Calculated properties

Formula	Space group	Theory	Result
RbLiVCl6	No. 149	r²SCAN+U+rVV10 shifted to the HSE06 gap	refractive index at long wavelengths 1.82; electronic permittivity 3.32; refractive index at 589 nm 1.93; birefringence at long wavelengths 0.015; birefringence at 589 nm 0.042; onset of direct absorption at 1 per μm 2.46 eV
C3H7ClFN	No. 14	r²SCAN+rVV10 shifted to the HSE06 gap	refractive index at long wavelengths 1.62; electronic permittivity 2.63; refractive index at 589 nm 1.64; birefringence at long wavelengths 0.040; birefringence at 589 nm 0.042; Abbe number 59
Ca2LaAgTe4	No. 10	r²SCAN+rVV10 shifted to the HSE06 gap	refractive index at long wavelengths 2.73; electronic permittivity 7.47; refractive index at 589 nm 3.12; birefringence at long wavelengths 0.035; birefringence at 589 nm 0.050; onset of direct absorption at 1 per μm 2.31 eV
Nd(BF4)3	No. 176	r²SCAN shifted to the HSE06 gap	refractive index at long wavelengths 1.38; electronic permittivity 1.90; refractive index at 589 nm 1.38; birefringence at long wavelengths 0.001; birefringence at 589 nm 0.001; Abbe number 130
Ba3BiSb	No. 14	r²SCAN+rVV10 shifted to the HSE06 gap	refractive index at long wavelengths 3.12; electronic permittivity 9.75; refractive index at 589 nm 3.32; birefringence at long wavelengths 0.085; birefringence at 589 nm 0.343; onset of direct absorption at 1 per μm 1.14 eV
TlErMo2O8	No. 164	r²SCAN shifted to the HSE06 gap	refractive index at long wavelengths 1.89; electronic permittivity 3.58; refractive index at 589 nm 1.94; birefringence at long wavelengths 0.040; birefringence at 589 nm 0.040; Abbe number 27
C7H5CdN3S2	No. 14	r²SCAN+rVV10 shifted to the HSE06 gap	refractive index at long wavelengths 1.86; electronic permittivity 3.45; refractive index at 589 nm 1.91; birefringence at long wavelengths 0.389; birefringence at 589 nm 0.428; Abbe number 25
C30H35N3O4	No. 1	r²SCAN+rVV10 shifted to the HSE06 gap	refractive index at long wavelengths 1.73; electronic permittivity 2.98; refractive index at 589 nm 1.76; birefringence at long wavelengths 0.205; birefringence at 589 nm 0.237; Abbe number 27